Calculated properties

Calculations on an O atom (bonded to 4 In at 2.09 to 2.39 Å) in In2O3 in the amorphous state (pristine, quenched model 5) with LAK on r²SCAN geometries (remark: such values missed their lab check; a learned potential made the glass) yield a ¹⁷O quadrupolar coupling constant C_Q of 3.45 MHz.

With HSE06 on r²SCAN geometries, we obtain for an O atom (bonded to 2 In and 2 Zn; 2.93 Å from the defect) at an O vacancy holding one H (charge +1; as H on metal; the missing O was bonded to 4 In; nearest metals In at 2.1 Å, In at 2.2 Å, In at 2.4 Å, In at 2.8 Å and Zn at 3.7 Å) in amorphous indium-zinc oxide (2:1 In:Zn) (remark: such values missed their lab check; a learned potential made the glass; the structure isn't a minimum in HSE06) a ¹⁷O quadrupolar coupling constant C_Q of 4.18 MHz.

Calculations on an O atom (of a hydroxyl; neighbours Zn at 1.98 Å (which has 4 O), In at 2.24 Å (6 O), In at 2.39 Å (6 O); H at 0.968 Å; 0.97 Å from the defect) at interstitial H (charge -1; as a hydroxyl; nearest metals Zn at 2.4 Å, In at 2.6 Å, In at 2.7 Å, Ga at 2.9 Å and Zn at 2.9 Å) in amorphous In-Ga-Zn oxide (In:Ga:Zn = 1:1:2) with HSE06 on r²SCAN geometries (remark: such values missed their lab check; a learned potential made the glass; it may ionize in a larger cell; metals trap two of the electrons, and in HSE06 such forms are almost never as stable as charge +1; includes a lasting rearrangement of the glass) yield a ¹⁷O quadrupolar coupling constant C_Q of -6.52 MHz and a η_Q of 0.04.

With r2SCAN, we obtain for an O atom (bonded to 1 In and 1 Ga; to 1 In and 2 Ga without the defect; 1.40 Å from the defect) at an O vacancy with two H 2.1 and 4.1 Å away (charge +2; as one H on metal and a hydroxyl; the missing O was bonded to 1 In and 2 Ga; the metals nearest to the vacant site are Ga at 2.4 Å, In at 2.5 Å, Ga at 2.6 Å, In at 3.2 Å and In at 3.3 Å) in In-Ga-Zn oxide (amorphous, 3:2:1 metal atomic ratio) (remark: such values missed their lab check; a learned potential made the glass) a ¹⁷O quadrupolar coupling constant C_Q of -4.99 MHz and a η_Q of 0.63.

Calculations on an O atom (bonded to 3 Ga; 3.28 Å from the defect) at an O vacancy (charge 0; the missing O was bonded to 1 In and 2 Ga; nearest metals In at 1.8 Å, Ga at 1.8 Å, Ga at 3.0 Å, Ga at 3.1 Å and Ga at 3.5 Å) in amorphous indium-gallium oxide (1:5 In:Ga) with HSE06 on r²SCAN geometries (remark: such values missed their lab check; a learned potential made the glass) yield a ¹⁷O quadrupolar coupling constant C_Q of 5.71 MHz.

With HSE06 on r²SCAN geometries, we obtain for an O atom (bonded to 2 Ga and 2 Zn; 3.72 Å from the defect) at interstitial H (charge +1; as a hydroxyl; nearest metals Ga at 2.4 Å, Ga at 2.4 Å, Ga at 2.4 Å, Ga at 2.5 Å and Ga at 2.9 Å) in amorphous gallium-zinc oxide (5:1 Ga:Zn) (remark: such values missed their lab check; a learned potential made the glass) a ¹⁷O quadrupolar coupling constant C_Q of -3.01 MHz.

Calculations on an O atom (bonded to 1 Ga and 2 Zn; 2.80 Å from the defect) at an O vacancy with one H 2.1 Å away (charge -1; as H on metal; the missing O was bonded to 1 Ga and 2 Zn; the metals nearest to the vacant site are Zn at 1.4 Å, Ga at 1.6 Å, Zn at 2.8 Å, Zn at 3.4 Å and Zn at 3.6 Å) in InGaZnO4 in the amorphous state with LAK on r²SCAN geometries (remark: such values missed their lab check; a learned potential made the glass; metals trap two of the electrons, and in HSE06 such forms are almost never as stable as charge +1) yield a ¹⁷O quadrupolar coupling constant C_Q of -3.70 MHz.

Calculations on an O atom (bonded to 2 Ga and 1 Zn; 3.11 Å from the defect) at an O vacancy holding one H (charge +1; as H on metal; the missing O was bonded to 2 Ga and 1 Zn; nearest metals Ga at 2.1 Å, Zn at 2.4 Å, Ga at 2.5 Å, Ga at 2.6 Å and Zn at 3.2 Å) in amorphous Ga-Zn oxide (Ga:Zn = 2:1) with LAK on r²SCAN geometries (remark: such values missed their lab check; a learned potential made the glass) yield a ¹⁷O quadrupolar coupling constant C_Q of 4.95 MHz.

Calculations on an O atom (bonded to 3 In and 1 Ga at 1.85 to 2.52 Å) in amorphous indium-gallium oxide (3:1 In:Ga) (pristine, quenched model 7) with r²SCAN with semicore states (remark: such values missed their lab check; a learned potential made the glass; the sign means little, as η is near 1) yield a ¹⁷O quadrupolar coupling constant C_Q of 3.20 MHz.

Calculations on an O atom (bonded to 2 Ga and 1 Zn; 2.96 Å from the defect) at interstitial H (charge -1; as a hydroxyl; nearest metals Zn at 2.7 Å, In at 2.7 Å, In at 3.1 Å, Zn at 3.2 Å and Ga at 3.3 Å) in In-Ga-Zn oxide (amorphous, 1:4:1 metal atomic ratio) with r2SCAN (remark: such values missed their lab check; a learned potential made the glass; metals trap two of the electrons, and in HSE06 such forms are almost never as stable as charge +1) yield a ¹⁷O quadrupolar coupling constant C_Q of 4.89 MHz and a η_Q of 0.63.

With HSE06 on r²SCAN geometries, we obtain for an O atom (bonded to 2 In and 1 Zn; 2.96 Å from the defect) at interstitial H (charge +1; as a hydroxyl; nearest metals In at 2.5 Å, In at 2.6 Å, In at 2.7 Å, In at 2.8 Å and Zn at 2.9 Å) in amorphous indium-zinc oxide (5:1 In:Zn) (remark: such values missed their lab check; a learned potential made the glass) a ¹⁷O quadrupolar coupling constant C_Q of -4.16 MHz.

Calculations on an O atom (neighbours Ga at 1.92 Å (which has 4 O), Zn at 2.00 Å (4 O), Zn at 2.01 Å (4 O), Zn at 2.15 Å (4 O); 3.04 Å from the defect) at an O vacancy (charge 0; the missing O was bonded to 2 Ga and 1 Zn; nearest metals Ga at 1.7 Å, Zn at 1.9 Å, Ga at 2.9 Å, Ga at 3.0 Å and Ga at 3.6 Å) in amorphous gallium-zinc oxide (1:1 Ga:Zn) with r2SCAN (remark: such values missed their lab check; a learned potential made the glass; includes a lasting rearrangement of the glass) yield a ¹⁷O quadrupolar coupling constant C_Q of 3.05 MHz and a η_Q of 0.78.